First-principles data

Zr₂N₂Te (Immm), +3% (001) biaxial strain | HSE06 | absorption edge at α = 10 μm⁻¹ 3.036 eV | spectral reflectance at 589 nm 26.21 % | real refractive index (589 nm) 3.096 | extinction coefficient κ (λ = 589 nm) 0.066 | real refractive index (193 nm) 1.873 | extinction coefficient κ (λ = 193 nm) 1.556